{"formula": "CrVO4-type InVO4", "xc": "optB88-vdW", "remark": "doubtful: it includes the strain energy of another functional's geometry", "formation energy from the elements [eV atom⁻¹]": -2.27}
{"formula": "ordered In0.5Ga0.5Sb", "sg": "Pmm2", "xc": "DFT-PBEsol", "formation energy from the elements [eV atom⁻¹]": 0.03}
{"formula": "AlInGaAsP2", "sg": "C2221", "xc": "PET-OMAD-S (machine-learned potential)", "formation energy from the elements [eV atom⁻¹]": -0.35}
{"formula": "MnCr2Se4", "sg": "P-1", "case": "under biaxial strain of -2% in the (001) plane", "xc": "SCAN+rVV10", "largest atomic spin magnetic moment [Bohr magnetons]": 4.183}
{"formula": "ZnGa2SiAs3P", "sg": "Cm", "xc": "MACE-MPA-0 (machine-learned potential)", "highest Γ-point phonon frequency of the simulation cell [1/cm]": 416.7, "ΔH_mix relative to ZnGa2SiAs4 (I-42m) and ZnGa2SiP4 (I-42m) [meV atom⁻¹]": -0.920}
{"formula": "SrNbO3", "sg": "Imma", "xc": "rSCAN", "mean density of states in a window of roughly ±0.4 eV centred on EF [states/eV per atom]": 0.259}
{"formula": "ZrNi4Ag", "sg": "F-43m", "case": "+2.4% biaxial strain in the (001) plane", "xc": "MVS", "calculated band gap [eV]": 0.00}
{"formula": "full-Heusler NbFe2Al", "sg": "Fm-3m", "xc": "DFT-HSE06", "atomic volume [A^3/atom]": 12.5}